Simulation summary

Formula, Symmetry, System, Method, Remark, Result
polar orthorhombic (Pca21) ZrO2 with Al on 3.12% of the cation sites and F on 1.56% of the anion sites, -, "stress-free, one quasi-random Zr31AlO63F cell", r2SCAN, not checked against measurements, lattice constant a 5.293 Å; lattice constant b 5.060 Å; lattice constant c 5.094 Å
"free-standing HfO2 slab (parent phase: polar orthorhombic Pca21, orientation: (100), cation layers: 6)", -, "polar axis c, with 2 × (O replaced by 2 F) on each face per 25 Å² cell", r2SCAN+rVV10, not checked against measurements, surface stress along the cell's 5.01 Å edge (positive if tensile) 0.48 N/m; surface stress perpendicular to the cell's 5.01 Å edge (positive if tensile) -0.50 N/m; magnitude of the shear surface stress along the cell's 5.01 Å edge 0.74 N/m
cubic ruthenium aluminide, "Pm-3m, no. 221", "free-standing (110) slab, 1.05 nm thick,, 5 atomic layers, 300 K, current along [001]", PBEsol + non-self-consistent spin-orbit coupling on rescaled r2SCAN geometries, not checked against measurements; functionals differ widely on its moments, ballistic conductance per width 15.8 G₀/nm; ballistic conductance per cross-sectional area 1.16 ×10¹⁵ S/m²; ratio to the bulk's ballistic conductance per area 0.919; ratio to the bulk's conductivity (at the same constant relaxation time) 0.650
Si(111) with one H on each top Si atom, -, "etch step (*Si)3SiF + H2O(g) → (*Si)2SiF(OH) + *SiH (H2O breaking the Si-Si back bond), 1.15 nm² cell", transition-state theory on RPBE//r2SCAN+rVV10, r2SCAN+rVV10 missed its lab check on barriers, "log10 of the rate of crossing the barrier in s⁻¹ (from the gas at 1 Torr, per free site, 25 °C) -30.0; log10 of the rate of crossing the barrier in s⁻¹ (from the gas at 1 Torr, per free site, 250 °C) -16.2; log10 of the rate of crossing the barrier in s⁻¹ (from the gas at 1 Torr, per free site, 600 °C) -8.6"
cubic BaRu4Sb12, "Im-3, no. 204", r2SCAN structure, r2SCAN + Boltzmann transport with a constant relaxation time, this method missed its lab check on Hall coefficients for a constant mean free path; the mean Hall coefficient's sign depends on the scattering that is assumed, ordinary weak-field Hall coefficient at 295 K (negative if electron-like) -2.01 ×10⁻¹⁰ m³/C
"Hf0.5Zr0.5O2 (polar orthorhombic, Pca2_1) co-doped with Al on 12.5% and Si on 6.25% of cation sites, with charge-compensating vacancies on 3.12% of the O sublattice", -, "stress-free, one quasi-random Hf13Zr13Al4Si2O62 cell, single domain, axis 1 the long one and 3 along the polarization as counted from fluorite", PBEsol, not checked against measurements; functionals disagree widely, piezoelectric constant e33 -1.71 C/m²
gas-phase reaction SiCl3(NEtMe) → SiCl2(NEtMe) + Cl, -, -, r2SCAN-D4//PBE0-D3(BJ), -, bond dissociation enthalpy at 298 K 446.1 kJ/mol
the gas-phase dissociative ionization e⁻ + Sc(MeCp) → Sc + MeCp⁺ + 2 e⁻, -, -, B2GP-PLYP-D3(BJ)//ωB97X-D3(BJ), not checked against measurements; a ground state's spin is unsure, thermochemical threshold energy at 0 K 11.31 eV